First-principles data

| formula | space group | method | calculated TB-mBJ direct–fundamental bandgap difference ΔE_g [eV] |
|---|---|---|---|
| CdPb2S3 | P3m1, No. 156 | mBJ | 0.19 |